First-principles data

1. beta-O₄SiSr₂ in P2₁/c: r²SCAN volumetric mass density 4.54 g cm⁻³, energy relative to competing phases -59 meV atom⁻¹, energy of cohesion 6.08 eV atom⁻¹; vs measured: O4SiSr2 (orthorhombic, Pnma): density = 4.5 g/cm³ (298 K)
2. tetragonal Bi₂NbZr in P4mm: r2SCAN+D4 volumetric mass density 9.46 g cm⁻³, energy relative to competing phases 68 meV atom⁻¹, DOS at EF 0.41 per eV per atom
3. hexagonal Au₃GdO₆ in P6₃/mmc: r²SCAN volumetric mass density 8.99 g cm⁻³, energy relative to competing phases 116 meV atom⁻¹, energy of cohesion 4.13 eV atom⁻¹
4. monoclinic B₃KS₅ in C2: r²SCAN volumetric mass density 2.03 g cm⁻³, energy relative to competing phases 37 meV atom⁻¹, energy of cohesion 4.51 eV atom⁻¹
5. triclinic Cr₃Hf₄Na₂O₂₄Si₃ in P1: r²SCAN volumetric mass density 4.07 g cm⁻³, energy of cohesion 6.09 eV atom⁻¹
6. hexagonal Al₃Ba₃Ge₂Si in P6̄2m: r2SCAN+rVV10 volumetric mass density 4.40 g cm⁻³, energy relative to competing phases 1 meV atom⁻¹, energy of cohesion 3.98 eV atom⁻¹, DOS at EF 0.45 per eV per atom
7. triclinic PtSb₂Sn in P1̄: r2SCAN+rVV10 volumetric mass density 8.96 g cm⁻³, energy of cohesion 4.19 eV atom⁻¹, DOS at EF 0.04 per eV per atom
8. monoclinic Cu₂LiO₃ in C2/m: r²SCAN volumetric mass density 5.41 g cm⁻³, energy relative to competing phases 27 meV atom⁻¹, energy of cohesion 4.07 eV atom⁻¹, DOS at EF 0.09 per eV per atom
9. rutile HfO₂ in P4₂/mnm: r²SCAN volumetric mass density 9.27 g cm⁻³, energy relative to competing phases 41 meV atom⁻¹, energy of cohesion 7.78 eV atom⁻¹; vs measured: HfO2 (phase not stated): cohesive energy = 7.98 eV per atom (atomization enthalpy at 298 K, from measured heats, thermochemical cycle); HfO2 (tetragonal, P42/nmc): density = 10 g/cm³
10. Mg8Cd2SeS9 in P3m1: r²SCAN volumetric mass density 2.78 g cm⁻³, energy relative to competing phases 27 meV atom⁻¹, energy of cohesion 3.72 eV atom⁻¹
11. trigonal AlBiTeZn in P3m1: r2SCAN+rVV10 volumetric mass density 5.93 g cm⁻³, energy relative to competing phases 37 meV atom⁻¹, energy of cohesion 2.85 eV atom⁻¹
12. trigonal Ca₂FeH₆Pd in P3̄m1: r²SCAN volumetric mass density 3.95 g cm⁻³, energy relative to competing phases 121 meV atom⁻¹, energy of cohesion 3.14 eV atom⁻¹
13. tetragonal Ag₂Au₃Fe₃ in P4/mmm: r²SCAN volumetric mass density 13.11 g cm⁻³, energy of cohesion 3.76 eV atom⁻¹, DOS at EF 0.408 per eV per atom
14. tetragonal Be₃MgSe₄ in I4̄2m: r2SCAN+rVV10 volumetric mass density 3.99 g cm⁻³, energy relative to competing phases 59 meV atom⁻¹, energy of cohesion 4.05 eV atom⁻¹
15. monoclinic B₆Nb₅Ni₂Tc in Cm: r²SCAN volumetric mass density 8.03 g cm⁻³, energy relative to competing phases 48 meV atom⁻¹, energy of cohesion 6.73 eV atom⁻¹, DOS at EF 0.42 per eV per atom
16. ZnNi9O10 in P-1: r2SCAN+U volumetric mass density 6.80 g cm⁻³, energy relative to competing phases 13 meV atom⁻¹